PET-OMAD-S (machine-learned potential) run on PbSn4Se5 in I4/mmm, -1.2% uniaxial strain along [100] finished: volume = 27 Å³/atom
PBE run on ScInGaAlO6 in R3, +3% biaxial strain in the (0001) plane finished: calculated band gap = 2.6 eV